Computed values

At the PBEsol on HSE06 geometries level, the O–As complex (O_C–As_Si) in 4H-carborundum (4H polytype, charge +2, spin 1/2, on the hexagonal site of C and the quasi-cubic site of Si, about Cs symmetry, nucleus: C with 4 Si at 1.87 to 1.89 Å, 4.64 Å from the atom with the most spin) shows an A_iso(¹³C) of 11.9 MHz, an anisotropic ¹³C HFC A_aniso (A∥ = A_iso + 2A_aniso) of 2.69 MHz and an integrated spin magnetization in the atom's Voronoi volume of 0.026 electrons.
At the HSE06 level, a substitutional Cl impurity (Cl_C) in cubic C (carbon) (Fd-3m, No. 227) (charge +2, spin 1/2, about C3v symmetry, nucleus: C with 4 C at 1.52 to 1.55 Å, 2.28 Å from the atom with the most spin, mean of 3 alike) shows an A_iso(¹³C) of 29.4 MHz, an anisotropic ¹³C HFC A_aniso (A∥ = A_iso + 2A_aniso) of 3.18 MHz, an integrated spin magnetization in the atom's Voronoi volume of 0.027 electrons, a s-orbital spin population in the atom's PAW sphere of 0.004 electrons and a p-orbital spin population in the atom's PAW sphere of 0.013 electrons.